Calculated properties

Formula  System  Functional  Remark  Result
aqueous reaction of [B(OH)F2-F]⁻ with OH⁻ that breaks the B–F bond  extra explicit H2O: 3, etchant: 1 mol/L, mechanism: dissociative  ωB97M-V/SMD//B3LYP-D4  this method missed its lab check; continuum solvation is poor at so high a charge  ΔG‡(25 °C, largest rise from reactants or any earlier minimum) 83.4 kJ mol⁻¹; log10 of the Eyring rate constant per bond (s⁻¹) at 25 °C and 1 M etchant -1.8; decimal logarithm of the second-order Eyring rate coefficient per bond in dm³ mol⁻¹ s⁻¹ at 25 °C and infinite dilution -1.8
the aqueous cleavage of the Ge-O bond of Ge(OH)2F-OSiH3 (a cluster model of SiGe's oxide) by HF  3 further explicit waters, etchant at 1 mol/L, an alternative to the lowest path found, associative path  r2SCAN-D4/SMD//B3LYP-D4  this method missed its lab check  ΔG‡(25 °C, largest rise from reactants or any earlier minimum) 36.7 kJ mol⁻¹
aqueous acid attack by H3O⁺ on cluster-modeled SiO2 (Si(OH)3-OSiH3) with hydrolytic Si-O bond rupture  3 extra explicit H2O, [etchant] = 1 M, associative alternative to the lowest pathway found  PBE0-D3(BJ)/SMD//B3LYP-D4  this method missed its lab check; probably too high, as the hydronium must stay beside the bond  ΔG‡(25 °C, largest rise from reactants or any earlier minimum) 90.3 kJ mol⁻¹
Si–Si bond rupture in aqueous medium with HF as the etching species (silicon represented by the cluster Si(SiH3)2(OH)–SiH3)  4 additional explicit H₂O, etchant at 1 mol L⁻¹, associative reaction path  ωB97M-V/C-PCM//B3LYP-D4  this method missed its lab check  ΔG‡(25 °C, largest rise from reactants or any earlier minimum) 103.9 kJ mol⁻¹; log10 of the Eyring rate constant per bond (s⁻¹) at 25 °C and 1 M etchant -5.4
NH3-assisted hydrolysis of the Ge–Ge bond in the germanium cluster model Ge(GeH3)(OH)2-GeH3 in aqueous solution  3 additional explicit H₂O, etchant at 1 mol L⁻¹, associative reaction path  r2SCAN-D4/SMD//B3LYP-D4  this method missed its lab check; ωB97M-V's barriers for Ge and SiGe are far above those from measured etch rates  ΔG‡(25 °C, largest rise from reactants or any earlier minimum) 85.0 kJ mol⁻¹; log10 of the Eyring rate constant per bond (s⁻¹) at 25 °C and 1 M etchant -2.1
the aqueous cleavage of the Si-O bond of Si(OH)3-OSi(OH)3 (a cluster model of SiO2) by acid hydrolysis with H3O⁺  3 further explicit waters, etchant at 1 mol/L, associative path  DLPNO-CCSD(T)/CBS//B3LYP-D4 plus ωB97M-V/SMD solvation  this method missed its lab check; probably too high, as the hydronium must stay beside the bond  ΔG‡(25 °C, largest rise from reactants or any earlier minimum) 94.7 kJ mol⁻¹; log10 of the Eyring rate constant per bond (s⁻¹) at 25 °C and 1 M etchant -3.8
Si-O bond breaking by H2O in the water-solvated SiF3-OSiH3 cluster model of SiO2  pure water, 3 explicit water molecules added, associative alternative to the lowest pathway identified  ωB97M-V/SMD//B3LYP-D4  this method missed its lab check  ΔG‡(25 °C, largest rise from reactants or any earlier minimum) 30.5 kJ mol⁻¹
aqueous acid attack by H3O⁺ on cluster-modeled low-k organosilicate (Si(OH)F2-CH3) with hydrolytic Si-C bond rupture  3 extra explicit H2O, [etchant] = 1 M, associative alternative to the lowest pathway found  r2SCAN-D4/SMD//B3LYP-D4  this method missed its lab check; probably too high, as the hydronium must stay beside the bond  ΔG‡(25 °C, largest rise from reactants or any earlier minimum) 173.5 kJ mol⁻¹
Si–H bond-breaking reaction of Si(OSiH3)(SiH3)2–H, a cluster model for native SiO_x on Si, with HF2⁻(aq)  3 additional explicit H₂O, etchant at 1 mol L⁻¹, associative reaction path  ωB97M-V/C-PCM//B3LYP-D4  this method missed its lab check; rough, as its top isn't a saddle  ΔG‡(25 °C, largest rise from reactants or any earlier minimum) 91.9 kJ mol⁻¹; log10 of the Eyring rate constant per bond (s⁻¹) at 25 °C and 1 M etchant -3.3
F⁻-induced Si–H bond scission in the SiGe model cluster Si(GeH3)2F–H in water  3 additional explicit H₂O, etchant at 1 mol L⁻¹, associative reaction path  r2SCAN-D4/SMD//B3LYP-D4  this method missed its lab check  ΔG‡(25 °C, largest rise from reactants or any earlier minimum) 76.1 kJ mol⁻¹; log10 of the Eyring rate constant per bond (s⁻¹) at 25 °C and 1 M etchant -0.5
P–O bond cleavage in PO(OH)2-OPO(OH)2 (a cluster model of phosphosilicate glass) by HF2⁻ in aqueous solution  3 extra explicit H2O, [etchant] = 1 M, associative alternative to the lowest pathway found  ωB97M-V/C-PCM//B3LYP-D4  this method missed its lab check  ΔG‡(25 °C, largest rise from reactants or any earlier minimum) 96.2 kJ mol⁻¹
aqueous cleavage of the Si-O bond of Si(OH)3-OCH3 (a cluster model of deposited SiO2) by HF2⁻  3 additional explicit H₂O, etchant at 1 mol L⁻¹, associative reaction path  PBE0-D3(BJ)/SMD//B3LYP-D4  this method missed its lab check  ΔG‡(25 °C, largest rise from reactants or any earlier minimum) 52.4 kJ mol⁻¹; log10 of the Eyring rate constant per bond (s⁻¹) at 25 °C and 1 M etchant 3.6